* L12 AuCu₃ in Pm-3m, sodium at the copper position (NaCu), 1 in 24: DFT-HSE06 density of states N(E) averaged over approximately EF ± 0.4 eV 0.238 states/eV per atom
* Te1 Ti2 in I4/mmm: OFR2 density of states N(E) averaged over approximately EF ± 0.4 eV 0.871 states/eV per atom
* VRu3, (111) film, about 9 Å thick: DFT-PBEsol electron work function 4.85 eV
* Hf3Zr3TiN7 in I4mm: DFT-PBEsol formation enthalpy -1.88 eV atom⁻¹